Computed values

GGA-PBEsol predicts that the band of the O-H stretch of weakly hydrogen-bonded OH bonded to Si (the higher in wavenumber of 2 such; 3 modes per cell) at the reacting site before the step O-H* + MoOCl4 → O-MoOCl3* + HCl on alpha-cristobalite SiO2 (101) surface carrying 4.9 × 10¹⁴ single silanols/cm² (cell area 1.6 nm²) (remark: not checked against measurements) has an IIR per cell (E ⊥ surface) of 3.2 km/mol.

r2SCAN+rVV10 gives the band of the Al-N stretch of NH2 bonded to Al (mixed with the rock of NH2 bonded to Al; motion of the slab's own bonds; 5 modes per cell) at the reacting site after the step N-H* + MoO2Cl2 → N-MoO2Cl* + HCl on AlN(10-10), with one NH2 on each top Al and one H on each top N (0.9 nm² cell) (remark: not checked against measurements; the product may have lower forms) an IIR per cell (E ⊥ surface) of 37 km/mol.